Computed values

Task: estimate the r²SCAN+rVV10 result for P63/m AcBr3(10-11) on Pm-3m BaSnO3(100).
Answer: interfacial work of separation 0.832 J m-2, shortest distance across the interface 2.54 Å and interfacial dipole shift 2.23 eV